DFT results

| Formula | Symmetry | System | Theory | Remark | Result |
|---|---|---|---|---|---|
| wurtzite GaN | P63mc | O on N's site next to a vacancy of N, net spin 0 μB at charge +2 and 1 μB at charge +1, in a metastable form at charge +2 | HSE06 | the pair isn't bound at some charges | (2+/1+) double donor level above the valence band 2.45 eV; (2+/1+) double donor level below the conduction band 0.76 eV |
| first transition state in aqueous cleavage of the Si-Ge bond of Si(GeH3)3-GeH3 (cluster model of SiGe) by HF2⁻ with NH4⁺ | - | 3 further explicit waters, etchant at 1 mol/L, its parts already together, direct path with no adduct; at this point: Si-F forms, Si-Ge breaks and H transfer | B3LYP-D4/C-PCM | - | Si–Ge_LG distance (LG: leaving group) 3.592 Å; modulus of the imaginary frequency ω_i 103 cm-1; silicon–fluorine separation along the forming bond 1.688 Å; angle of the bond being formed to the leaving-group bond 166 ° |
| isolated Nb atom on substrate-free 1T-PtS2 single layer with a cross-layer S vacancy pair on nearest-neighbour top and bottom sites | - | - | rev-vdW-DF2 on r²SCAN+rVV10 geometries | the same calculation in r2SCAN+rVV10 missed its lab check; may not be converged; the empty opening is metastable | energy at the penetration transition state, referenced to the free atom -5.77 eV |
| N replacing O, plus added H, near the interface of an amorphous SiO2 layer on amorphous InGaZnO4 | - | within non-crystalline InGaZnO4, 6.3 Å from interface no. 2 | HSE06 | one site in one model; includes a wider rearrangement of the stack; not checked against measurements | dissociation energy for release of a free H atom, defect charge q = +1 in both initial and final states 3.33 eV |
| aqueous [In(C6H4O2)3]³⁻ | - | distorted octahedral, singlet, ligand bound by 6 phenolic O; ligand, in any protonation state: catecholate | B3LYP-D4/C-PCM with no outer waters | - | In–O bond length to the phenolic donor 2.188 Å |
| a-Nb2O5 | - | reaction Nb-O + H2S → Nb-SH + H-O of one molecule with one Nb-O bond, one representative site, d(Nb–O) = 1.94 Å, ∠Nb–O–Nb = 166°, attacked Nb bound to 7 O, leaving O to 2 Nb | r²SCAN+rVV10 | a learned potential made the glass; the attacked bond doesn't fully break | calculated supercell bandgap at the Γ point in the transition state 2.41 eV; calculated HOMO–LUMO gap of the product cell at Γ 2.26 eV |
| α-cristobalite SiO2(101) with 4.9 single silanols per nm² | - | band of the O-H stretch of weakly hydrogen-bonded OH bonded to Si (the lower in wavenumber of 2 such; one mode per cell) at the reacting site before the step Hf-O-H* + TiCl4 → Hf-O-TiCl3* + HCl (earlier: HfCl4 binds at O-H and loses Cl as HCl, then H2O replaces the grafted group's Cl with OH, releasing HCl (three times)), 1.6 nm² cell | PBEsol | not checked against measurements | infrared intensity per cell for polarization perpendicular to the surface 14 km/mol |
| surface reaction CHCHCHCHCCH_ads → CHCCHCHCCH_ads + H_ads on single-crystal W(110) | - | - | harmonic transition-state theory on optB88-vdW//rev-vdW-DF2 | the same calculation in rev-vdW-DF2 missed its lab check on barriers | log10 of the forward rate coefficient in s⁻¹ at 200 °C 8.7; log10 of the forward rate coefficient in s⁻¹ at 300 °C 9.5; log10 of the forward rate coefficient in s⁻¹ at 400 °C 10.0; log10 of the reverse rate constant in s⁻¹ at 300 °C, per site at unit coverages -1.3 |
| wurtzite AlN | P63mc | O on N's site next to Zr on Al's site, charge +1, spin 1/2, about Cs symmetry, nucleus: Al with 4 N at 1.88 to 1.90 Å, 3.28 Å from the atom with the most spin, mean of 2 alike | PBEsol on HSE06 geometries | - | ²⁷Al quadrupolar coupling constant -1.19 MHz; net spin within the atom's Voronoi cell 0.009 electrons |
| bixbyite Y2O3 | - | germanium–germanium defect pair (Ge_Y–Ge_Y), charge +1, spin 1/2, on the Y site with 6 O at a mean 2.28 Å and the Y site with 6 O at a mean 2.28 Å, about C1 symmetry, nucleus: Ge with 3 O at 1.82 to 1.89 Å, part of the defect and with the most spin | r²SCAN on HSE06 geometries | this charge is never the stable one; the isotropic part lacks core polarization | a_iso(⁷³Ge) -773 MHz; ⁷³Ge anisotropic hf coupling A_aniso (A∥ = A_iso + 2A_aniso) -16.3 MHz |
| (001)-oriented polar orthorhombic Hf0.5Zr0.5O2 (space group Pca2_1) between short-circuited (110)-oriented copper electrodes | - | 8 cation layers thick, ordered alloy, fcc Cu strained to match the film, abrupt interfaces, single domain, polarization relative to cubic fluorite | r²SCAN+rVV10 | this method missed its lab check; includes any change in the interface's bonding | electron barrier change ΔΦ_n upon polarization switching (away from the electrode minus toward it) -0.48 eV; λ_eff of the electrode/film interface -0.035 Å |
| corundum (Al2O3) | - | carbon–carbon defect pair (C_Al–C_Al), charge +4, Ci symmetry, local vibrational mode: the 5th highest of 6, mostly of atoms other than the defect's C and C | r²SCAN | its lab check passed, but had no case like this | ¹²C→¹³C isotope shift of the harmonic frequency with both defect C atoms substituted -1.2 cm-1 |
| a-GeSe | - | one H2 molecule, at one cell's bottleneck, in a ring of 9 Ge and 4 Se atoms, centred 1.89 Å from the nearest atom of the undisturbed glass, closest contact H to Ge 2.56 Å | r²SCAN+rVV10 | not checked against measurements; a learned potential made the glass; a lower path may be missing | permeation energy barrier ΔE_perm (top of the easiest pathway through the glass, with the free gas as zero) 0.83 eV; overall diffusion barrier along the optimal minimum-energy path (MEP) through the glass, referenced to the lowest-energy site 0.81 eV; zero-point contribution to the permeation barrier 0.08 eV |
| the reaction CH3CH(CH3)OH* → CH3CH(CH2)OH* + H* on Ru(0001) precovered with 11.8 F per nm² | - | 1.02 nm² cell | r²SCAN+rVV10//rev-vdW-DF2 | the same calculation in rev-vdW-DF2 missed its lab check on clean surfaces' barriers; the barrier may be too high, as the path starts above the reactants' lowest state | forward activation barrier from the adsorbed reactant 1.39 eV; change in transition-state energy from the clean surface, with both energies relative to the gas 0.25 eV |
| rhombohedral AlLaO3 | R-3c | vanadium incorporated on the aluminum sublattice | DD-RSH-CAM | - | nearest-neighbour V–O distance, charge state +2 1.85 Å; distance of the V atom from the lattice site, charge +2 0.00 Å; nearest-neighbour V–O distance, charge state +1 1.86 Å; distance of the V atom from the lattice site, charge +1 0.00 Å; nearest-neighbour V–O distance, charge state 0 1.97 Å; distance of the V atom from the lattice site, charge 0 0.00 Å |
| monoclinic HfO2 | P21/c | N on O's site next to Sr on Hf's site, charge +2, spin 1/2, on the O site with 3 Hf at a mean 2.08 Å, about C1 symmetry, nucleus: O with 4 Hf at 2.09 to 2.28 Å, 2.43 Å from the atom with the most spin | DD-PBE0 on HSE06 geometries | - | isotropic part of the ¹⁷O hyperfine tensor -11.5 MHz; anisotropic ¹⁷O hyperfine coupling constant b (A∥ = a + 2b) -3.37 MHz; ¹⁷O quadrupolar coupling constant C_Q -1.00 MHz; net spin within the atom's Voronoi cell 0.018 electrons |